With GGA-PBEsol, we obtain for a neutral P-on-Al antisite (3-fold site) in Al2B2P3Sb in R3m (32-atom cell, from the pure elements) an E<sub>f</sub> of 2.09 eV.
With PBEsol+DMFT, we obtain for NbIr in P2<sub>1</sub>/m, No. 11 a max. long-lived d moment (PM state) of 0.088 μB, a maximum instantaneous local moment of a d shell of 1.712 μB and a quasiparticle mass renormalisation of 1.065.
With r2SCAN+D3(BJ), we obtain for TaNb2MoS8 in Pmm2 a mean density of states in a window of roughly ±0.4 eV centred on E<sub>F</sub> of 0.535 states/eV per atom.
Calculations on a neutral missing Te atom (v<sub>Te</sub>) (next to 3 Hf) in a sheet of Hf<sub>2</sub>NbTe<sub>6</sub> (27-atom supercell) with HSE yield a mean density of states in a window of roughly ±0.4 eV centred on E<sub>F</sub> of 0.225 states/eV per atom.
With r2SCAN+D3(BJ), we obtain for YSc<sub>2</sub>N<sub>3</sub> in Cmcm, No. 63 a ΔH<sub>f</sub> of -2.03 eV atom⁻¹.
Calculations on Al<sub>2</sub>Cu(010) surface in P2<sub>1</sub>/m, No. 11 (film thickness 5.6 Å) with HSE yield a calculated bandgap energy of 0.00 eV. When bulk Al2Cu (Al2Cu type, I4/mcm) is measured, the band gap is 0 eV (a metal, no gap).
Calculations on a neutral missing Sn atom (v<sub>Sn</sub>) (site 1 of 3) in Ca<sub>2</sub>IrSn<sub>8</sub> in P4/mmm, No. 123 (33-atom supercell, elemental reference states) with r²SCAN yield an E<sub>f</sub> of 0.56 eV.
With DFT-LDA, we obtain for CoPt<sub>3</sub>(110) surface in P4/mmm, No. 123 (film thickness 7.7 Å) (remark: doubtful) a mean density of states in a window of roughly ±0.2 eV centred on E<sub>F</sub> of 1.282 states/eV per atom.
Calculations on Cu<sub>2</sub>Ga<sub>6</sub>As<sub>3</sub>PTe<sub>4</sub> in Fmm2, No. 42 with PET-MAD-S 1.6+D3(BJ) (machine-learned potential) yield a polycrystalline shear modulus in the Voigt-Reuss-Hill approximation of 33.14 GPa, an E<sub>Hill</sub> of 84.03 GPa, an ω<sub>max</sub>(Γ) of the simulation cell of 331.4 cm-1, a mixing enthalpy with respect to P-4m2 CuGa<sub>3</sub>As<sub>2</sub>Te<sub>2</sub> and P-4m2 CuGa<sub>3</sub>P<sub>2</sub>Te<sub>2</sub> of 1.268 meV/atom, a Poisson's ratio (Voigt–Reuss–Hill average) of 0.268 and a polycrystalline longitudinal elastic wave velocity v<sub>l</sub> of 4.316 km s⁻¹.
With vdW-DF-cx, we obtain for Sb substituting for Si in Cu2MnSiSe4 in I-42m (1 in 4) a total magnetic moment per cell of 19.04 μB and a highest spin magnetic moment among all atomic sites of 4.497 μB.
With TM, we obtain for CsRb<sub>2</sub>Ag<sub>3</sub>P<sub>2</sub> in R-3m, No. 166 an effective mass of electrons of 0.29 m_e.
With mBEEF, we obtain for V<sub>4</sub>C<sub>3</sub>Si in P6<sub>3</sub>/mmc, No. 194 (remark: doubtful: it includes the strain energy of another functional's geometry) a ΔH<sub>f</sub> of -0.51 eV atom⁻¹.
Calculations on a neutral Bi vacancy (next to 2 Se and 4 Te) in a sheet of Bi4Sb2SeTe8 (30-atom cell, from the pure elements) with GGA-PBEsol (remark: doubtful: the cell, or its vacuum, may be too small for this result) yield an E<sub>f</sub> of 1.96 eV.
Calculations on a neutral native Sn interstitial (Sn<sub>i</sub>) in Hf<sub>2</sub>Sn<sub>3</sub>S<sub>4</sub>Se<sub>6</sub> in P3m1, No. 156 (45-atom supercell) with HSE06+D3(BJ) yield a calculated largest E<sub>g</sub> near the Fermi energy of 0.752 eV and a calculated occupied-unoccupied gap of 0.000 eV.
With PET-OMAD-S (machine-learned potential), we obtain for V5Cr4Ni in P4/mmm a V/N of 11.9 Å3/atom.
Calculations on Mn<sub>3</sub>Ni<sub>2</sub>(101) surface in P4/mmm, No. 123 (film thickness 10.8 Å) with AM05 yield a work function Φ of 3.73 eV.